tetragonal Ruddlesden-Popper Sr3Hf2O7 was studied in DFT-PBE, where its density equals 6.759 g/cm³, its mean distance to the nearest neighbour equals 2.200 Å, its lattice constant a equals 4.136 Å, its lattice constant c equals 21.02 Å and its mean distance from the Hf site to its 6 nearest neighbours equals 2.075 Å.
Within DFT-PBEsol, TiVMnRu (No. 99) is found to have a density of 8.255 g/cm³, a mean distance to the nearest neighbour of 2.522 Å, a lattice constant a of 2.941 Å, a lattice constant c of 5.926 Å and a mean distance from the Ru site to its 14 nearest neighbours of 2.744 Å.